DFT results

Within r2SCAN meta-GGA, Fe<sub>2</sub>As<sub>3</sub>Se [Pm, no. 6] is found to have a μ<sub>0M</sub> of 0.017 T and a spin polarization at the Fermi level of 19 %.